First-principles data

crystal & symmetry & case & method & bulk modulus [GPa] \\
\hline
La$_{3}$Ni$_{2}$Ge$_{2}$ & Pbcm & - & PBEsol & 82 \\
Sr$_{5}$Bi$_{2}$Te$_{2}$Se$_{6}$ & P$\bar{3}$m1 & - & r2SCAN+rVV10 & 38 \\
Na$_{4}$Mg(SCN)$_{6}$ & P$\bar{3}$1c & - & r2SCAN & 13 \\
calcium thiocyanate (Ca(SCN)$_{2}$) & C2/c & - & r2SCAN & 33 \\
Fe$_{3}$Ru & P$\bar{6}$m2 & treated as non-magnetic & r2SCAN & 320 \\
CuAlGeS$_{4}$ & I$\bar{4}$ & - & r2SCAN & 51 \\
MgGaO(PO$_{4}$) & C2/c & - & r2SCAN & 164 \\
Cs$_{2}$GeSe$_{3}$ & C2/m & - & r2SCAN+rVV10 & 15 \\